Calculations on the band of the symmetric Ti-N stretch of N bonded to two C and Ti (one mode per cell) at the reacting site after the step Ti(NMe2)4 → Ti(NMe2)3* + NMe2* on Ru(0001) surface with a (2×2) overlayer of O in hcp hollows at 0.25 ML coverage (computational cell 1.0 nm² in area) with rev-vdW-DF2 (remark: the product may have lower forms) yield a mean internuclear distance r of the bonds taking part in the stretch of 1.940 angstrom. With LAK on r2SCAN geometries, we obtain for an O atom (bonded to 2 In and 1 Zn; to 1 In, 1 Ga and 1 Zn without the defect; 2.72 Å from the defect) at an O vacancy holding two H (charge 0; as two H on metals; the missing O was bonded to 2 In and 2 Ga; nearest metals Ga at 1.6 Å, Ga at 1.9 Å, In at 2.9 Å, In at 3.4 Å and In at 3.5 Å) in amorphous In-Ga-Zn oxide (In:Ga:Zn = 3:2:1) (remark: such values missed their lab check; a learned potential made the glass; includes a lasting rearrangement of the glass) a ¹⁷O C_Q of -4.36 MHz. With HSE06-D3(BJ)//r2SCAN+rVV10, we obtain for the reaction Zr* + F* + CF3COOH(g) → Zr(CF3COO)* + HF(g) at a top Zr atom (originally bonded to 6 F; already out on the surface, 6.4 Å from its lattice site) on fluorinated (-111) surface of monoclinic ZrO2 with 18.0 F atoms per nm² (reconstructed surface, 1.33 nm² cell) (remark: not checked against measurements; a state may be metastable; the surface has many rebuilt forms, and lower ones may exist; the surface is metastable, as it has a lower form) a reaction energy ΔE for taking up the ligand of -0.33 eV. With r2SCAN, we obtain for an O atom (neighbours Zn at 1.92 Å (which has 4 O), Ga at 1.96 Å (5 O), Zn at 2.05 Å (4 O), Zn at 2.11 Å (4 O)) in amorphous gallium zinc oxide with an atomic Ga:Zn ratio of 1:5 (quenched, defect-free, sample ID 6) (remark: not checked against measurements; a learned potential made the glass) an initial-state contribution to the O 1s binding energy shift from the average over O atoms in the defect-free film of 0.04 eV. With optB88-vdW on rev-vdW-DF2 geometries, we obtain for an ordered monolayer of C6H6O (R-OH → RO* + ½ H2, R = phenyl) on adsorbate-free RuAl(110) (remark: not checked against measurements; r2SCAN+rVV10's magnetism here may be an artefact; a small difference, which magnifies errors; at one density or more, a ring has leant over, and binds through its carbons) a ΔE_rxn per additional molecule for a coverage change from 3.19 to 3.99 nm⁻² (exothermic if negative) of -1.0 eV. Calculations on the reaction Si-H + H2 → Si-H + H2 of one molecule with one Si-H bond in hydrogenated amorphous silicon carbon nitride (SiCN:H) with 21 at.% H (model composition Si46N32C26H28) (at one 1.46 Å bond picked for a low product, with the attacked Si bonded to 1 H, 2 N and 1 C, and the leaving H to 1 Si, before the molecule comes) with r2SCAN+rVV10 (remark: the glass is a bond-switching model) yield a q_Bader(attacked Si) of 2.92 e and a partial charge (Bader) on the leaving H of -0.67 e. With DD-r2SCAN, we obtain for the Al_Ga–Li_Ga center in gallium mononitride (GaN) (spin state with total moment 1 μB for defect charge -1 and 0 μB for defect charge -2) (remark: such values missed their lab check) a relaxation energy in charge state -1, from the equilibrium geometry of charge state -2 of 0.67 eV, a S (q = -1, from the q = -2 geometry) of 16, an effective harmonic phonon energy of the q = -1 potential energy curve in the -1/-2 configuration coordinate diagram of 38 meV, a relaxation energy in charge state -2, from the equilibrium geometry of charge state -1 of 0.83 eV, a S (q = -2, from the q = -1 geometry) of 17 and an effective harmonic phonon energy of the q = -2 potential energy curve in the -1/-2 configuration coordinate diagram of 45 meV. With HSE06 on r2SCAN geometries, we obtain for an O atom (bonded to 3 Ga; to 2 Ga without the defect; 3.94 Å from the defect) at interstitial H (charge +1; as a hydroxyl; nearest metals Ga at 2.3 Å, Ga at 2.5 Å, Ga at 2.6 Å, Ga at 3.0 Å and Ga at 3.2 Å) in amorphous In-Ga oxide (In:Ga = 1:5) (remark: such values missed their lab check; a learned potential made the glass) a ¹⁷O C_Q of 5.74 MHz. Calculations on Au in solid solution in RuTi (No. 221) (rich limits from the elemental reference phases or the onset of spontaneous vacancy formation, neglecting secondary compound phases) with r2SCAN (remark: this method missed its lab check; may not be converged with the cell's size; this route is in doubt) yield an equilibrium activation energy for diffusion by the Ti vacancy mechanism, relative to its most stable site (Ru-rich limit) of 4.97 eV and an equilibrium E_a for Ti-vacancy-assisted diffusion from the ground-state site, Ti-rich of 9.06 eV. Calculations on a free-standing 0.56 nm diameter [110] nanowire of Al3Hf (I4/mmm) (D022 structure, 8 atoms per repeat, as Al6Hf2) with r2SCAN (remark: not checked against measurements; partly reconstructed from the ideal cut; magnetic here, unlike the bulk, perhaps spuriously) yield a formation energy per atom relative to the parent bulk crystal at 0 K of 1.388 eV atom⁻¹ and a surface excess energy based on nominal area at 0 K of 1.83 J m⁻². Calculations on an O atom (bonded to 1 Ga and 2 Zn; 3.11 Å from the defect) at interstitial H (charge -1; as H on metal; nearest metals Ga at 1.7 Å, Zn at 1.7 Å, Zn at 2.7 Å, Ga at 3.3 Å and Ga at 3.3 Å) in glassy InGaZnO4 with HSE06 on r2SCAN geometries (remark: such values missed their lab check; a learned potential made the glass; usually not the lowest form at this charge; includes a lasting rearrangement of the glass) yield a ¹⁷O C_Q of 5.43 MHz. Calculations on a Ga atom (bonded to 5 O; to 4 O without the defect; 3.33 Å from the defect) at an O vacancy (charge +2; the missing O was bonded to 2 In and 1 Ga; nearest metals In at 2.3 Å, In at 2.4 Å, Ga at 3.3 Å, In at 3.4 Å and In at 3.6 Å) in amorphous In-Ga oxide (In:Ga = 1:1) with LAK on r2SCAN geometries (remark: such values missed their lab check; a learned potential made the glass) yield a ⁷¹Ga QCC (C_Q) of 28.8 MHz. Calculations on the recoil ejection of F from the surface of Si0.5Ge0.5(100)-(2×1):H surface (initially one H per dimer atom) with HF added at a coverage of 3.3 nm⁻² (PKA: outermost F with 1 F–Si bond to the surface, direction: outward normal, cell: 1.22 nm², temperature: 0 K) with r2SCAN molecular dynamics (remark: not checked against measurements) yield a threshold recoil energy of 8.17 eV and a minimum recoil energy for ejection over the removal energy at frozen geometry of 1.22. With r2SCAN+rVV10, we obtain for the band of the Zr-O stretch of O bonded to Mo and Zr (one mode per cell) at the reacting site after the step O-H* + MoO2Cl2 → O-MoO2Cl* + HCl on OH-terminated monoclinic ZrO2(001) (7.5 bridging OH nm⁻²) (computational cell 1.1 nm² in area) (remark: the product may have lower forms) a mean internuclear distance r of the bonds taking part in the stretch of 2.318 angstrom and a Cartesian spring constant between the bonded atoms along the internuclear axis of 0.5 eV/Å². Calculations on an ordered monolayer of the phosphonic acid C6H6F9O3P (R-PO(OH)2 → RPO3H* + ½ H2, R = 1H,1H,2H,2H-perfluorohexyl) on Ag(111) (clean surface) (Γ = 3.47 molecules nm⁻², 1/cell) with BEEF-vdW on rev-vdW-DF2 geometries (remark: this kind of calculation missed its lab check; such changes were mostly too negative) yield a ΔΦ of 1.41 eV. With HSE06 ΔSCF on r2SCAN geometries, we obtain for a pair made of S incorporated on the C sublattice and vanadium incorporated on the Si sublattice in 4H-carborundum (No. 186) (4H polytype, charge +3, on the C site with 4 Si at 1.89 Å and the Si site with 4 C at 1.88 to 1.89 Å, atom: V with 4 C at 1.90 to 2.19 Å, 1 S at 2.47 Å and 3 Si at 2.58 to 2.59 Å, part of the defect) (remark: such values missed their lab check, which had only other elements) a V 2p core-level binding-energy shift relative to vanadium (V) on the Si site at charge +1 of 0.75 eV. With HSE06 on r2SCAN+rVV10 geometries, we obtain for Sr and Hf co-doped wurtzite AlN (4.17% and 4.17% of cation sites, respectively) (zero external stress, single Al44Sr2Hf2N48 SQS cell, lowest-lying free (unconstrained) switching path found, 48-f.u. cell) a computed E_g (at the transition state) of 4.12 eV. With r2SCAN ΔSCF on r2SCAN+rVV10 geometries, we obtain for a surface Ni atom (bonded to 9 Ni, and to Cl and Mo of the adsorbate; 0.1 Å above the adsorbate-free surface's top heavy atom; one of 2 alike) beside the adsorbed product of the step MoCl5 → MoCl4* + Cl* on adsorbate-free Ni (111) facet (surface coverage 1.20 nm⁻²) (remark: its lab check passed, but had no case like this; its calibration, in a metal, may not carry over; the product may have lower forms; about the mean of a spin-split line) a Ni 2p3/2 core-level binding energy relative to E_F (calibrated against one experimental peak) of 852.04 eV. With HSE06 ΔSCF on r2SCAN+rVV10 geometries, we obtain for an Al atom (in C2H6Al; bonded to 2 C, and to 2 O of the surface) of the adsorbed product of the step O-H* + AlMe3 → O-AlMe2* + CH4 on amorphous Al2O3 with 7.2 OH per nm² (coverage 0.90 per nm²) (remark: its lab check passed, but had no case like this; one small patch, and a learned potential made the glass; the surface is metastable, as it has a lower form; its calibration, in a metal, may not carry over; the product may have lower forms) a binding energy E_b of the aluminum 2p3/2 level with respect to the vacuum level of the surface without adsorbates (calibrated to one measured line) of 78.55 eV. Calculations on an O atom (bonded to 4 Zr at 2.07 to 2.43 Å; 3.7 Å into the amorphous ZrO2 from the electrode's outer plane) in a stack of amorphous ZrO2 layer contacted on both sides by Pt(111) with LAK ΔSCF on r2SCAN geometries (remark: atoms' shifts narrowly missed their lab check; one small model of the interface; the oxide's binding energies are probably too high) yield an O 1s BE (vs. E_F, calibrated to one measured line) of 530.02 eV. With r2SCAN+rVV10, we obtain for a C atom (bonded to 3 H and Si; one of 3 alike) of intact adsorbed SiMe3Cl on adsorbate-free Pt (111) facet (surface coverage 0.94 nm⁻²) (remark: at best metastable, as a reacted form is lower) a shortest C–H bond length of 1.09 angstrom, a d_max(C–H) of 1.10 angstrom, a d(C–Si) of 1.85 angstrom and a height h above the top non-H atom of the adsorbate-free slab of 3.5 angstrom. Calculations on H_i in a-In-Sn-Zn-O (In:Sn:Zn = 4:1:1) (number of atoms: 150, sample index: 6) with HSE06 (relaxed in HSE06) + transition-state theory with r2SCAN prefactors (remark: a learned potential made the glass; the activation energy is too high, to judge by measurements on In-Ga-Zn oxides) yield a log10 of the defect diffusion coefficient in cm²/s for charge state +1 at 100 °C of -19.8, a log10 of the defect diffusion coefficient in cm²/s for charge state +1 at 200 °C of -15.9, a log10 of the defect diffusion coefficient in cm²/s for charge state +1 at 300 °C of -13.3 and a log10 of the defect diffusion coefficient in cm²/s for charge state +1 at 400 °C of -11.5. Calculations on the reaction SiH3Cl* → SiH2Cl* + H* on Ni/Si-terminated NiSi(111) precovered with 6.9 Cl per nm² (1.16 nm² cell) with harmonic transition-state theory on RPBE//rev-vdW-DF2 (remark: the reactant is unbound in this method, so this means little) yield a log10 of the forward rate constant in s⁻¹ at 200 °C of -0.9, a log10 of the forward rate constant in s⁻¹ at 300 °C of 1.2 and a log10 of the forward rate constant in s⁻¹ at 400 °C of 2.7. With PW6B95-D3(BJ)//ωB97X-D3(BJ), we obtain for the product complex of the gas-phase protolysis Rh(EtCp)(cod) + N2H4 → Rh(NH2NH)(cod) + EtCpH (singlet; EtCpH: 1-ethylcyclopentadiene, cod: 1,5-cyclooctadiene) (remark: not checked against measurements) a H_rel (298 K, separated reactants as zero) of 102.6 kJ mol⁻¹.